DFT results

DFT (LDA) predicts that MnFeCoNi2 (Pc, #7) (2:2 superlattice) has a total magnetic moment per atom of 1.59 μB/atom.

DFT-r2SCAN predicts that a sheet of SnBiSbS4 (two layers, turned 180°, S over a deeper S) has a calculated minimum vertical band gap of 0.757 eV.

DFT-PBE predicts that Zn2Cd2S2TeSe (Fmm2) (1 + 1 superlattice) has an atomic volume of 26.4 Å3/atom.

vdW-DF-cx predicts that a sheet of WSeTe (remark: doubtful) has an electron affinity χ of 3.42 eV.